hydroxylated α-Al2O3(0001) (15.3 bridging OH/nm²), surface Al atom (bonded to 6 O; 0.9 Å below the surface's top heavy atom; one of 7 alike)
functional: HSE06 ΔSCF on r2SCAN+rVV10 geometries
remark: its calibration, in a metal, may not carry over
Al 2p3/2 XPS binding energy on the vacuum scale with single-line experimental calibration: 77.37 eV

clean RuAl(110), Al atom (bonded to 3 C, and to 2 Ru and Al of the surface) of intact adsorbed AlMe3, adsorption density 1.00 nm⁻²
functional: RPBE ΔSCF on r2SCAN+rVV10 geometries
remark: its lab check passed, but had no case like this; its calibration, in a metal, may not carry over
Al 2p3/2 binding energy (referenced to the Fermi level, calibrated to one measured line): 72.79 eV

AlN(10-10), with one F on each top Al and one H on each top N
functional: PBEsol ΔSCF on r2SCAN+rVV10 geometries
remark: its lab check passed, but had no case like this; its calibration, in a metal, may not carry over
Al 2p3/2 core-electron binding energy (CEBE) in the slab interior at ~6 Å depth, referred to vacuum and anchored to one measured line: 79.81 eV

bare NiAl(110), Al atom (bonded to H and N, and to 2 Ni of the surface) of intact adsorbed AlH3(NMe3), coverage 1.08 per nm²
functional: RPBE ΔSCF on r2SCAN+rVV10 geometries
remark: its lab check passed, but had no case like this; its calibration, in a metal, may not carry over
Al 2p3/2 binding energy (referenced to the Fermi level, calibrated to one measured line): 73.26 eV

OH-terminated amorphous SiO2 (4.1 OH nm⁻²), Al atom (in C3H7AlO; bonded to O, and to 3 O of the surface) of the adsorbed product of the step O-H* + O-AlMe(OiPr)* → (O)2Al(OiPr)* + CH4 (earlier: AlMe2(OiPr) monomer binds at O-H and loses Me as CH4), adsorption density 0.69 nm⁻²
functional: PBEsol ΔSCF on r2SCAN+rVV10 geometries
remark: its lab check passed, but had no case like this; one small patch, and a learned potential made the glass; the surface is metastable, as it has a lower form; its calibration, in a metal, may not carry over; the product may have lower forms
aluminum 2p3/2 ionisation energy referred to the adsorbate-free surface's vacuum level after calibration against a single measured line: 80.28 eV

gaseous triethylaluminium (AlEt3), Al atom (bonded to 3 C), molecule in isolation
functional: RPBE ΔSCF on r2SCAN+rVV10 geometries
remark: its lab check passed, but lacked some of these elements; its calibration, in a metal, may not carry over
Al 2p3/2 XPS binding energy on the vacuum scale with single-line experimental calibration: 78.85 eV

bare Mo(110) slab, Al atom (in AlCl; bonded to Cl, and to 4 Mo of the surface) of reacted AlCl3 (split into AlCl (on Mo) and 2 × Cl (on Mo)), adsorption density 0.89 nm⁻²
functional: r2SCAN ΔSCF on r2SCAN+rVV10 geometries
remark: its lab check passed, but had no case like this; its calibration, in a metal, may not carry over; other products may be lower
Al 2p3/2 binding energy (referenced to the Fermi level, calibrated to one measured line): 72.49 eV

bare Al(111), surface Al atom (bonded to 9 Al, and to Cl of the adsorbate; 0.2 Å above the adsorbate-free surface's top heavy atom; one of 2 alike) beside intact adsorbed AlCl3, coverage 0.91 per nm²
functional: RPBE ΔSCF on r2SCAN+rVV10 geometries
remark: its lab check passed, but had no case like this
Al 2p3/2 binding energy (referenced to the Fermi level, calibrated to one measured line): 73.06 eV
Al 2p3/2 chemical shift referenced to the substrate's own Al 2p3/2 line: 0.42 eV